rubidium manganese oxide (RbMn4O8) in No. 12 by DFT-r2SCAN → formation energy from the elements -2.1 eV per atom
lithium gallium oxide (LiGaO2) in No. 92, wavelength: 193, thickness: 1200, diameter: 40, bias: 3, gap: G0W0, bands: semilocal by G₀W₀@r²SCAN, with r²SCAN's spin-orbit correction → theoretical energy gap of the photodiode's absorbing layer 6.25 eV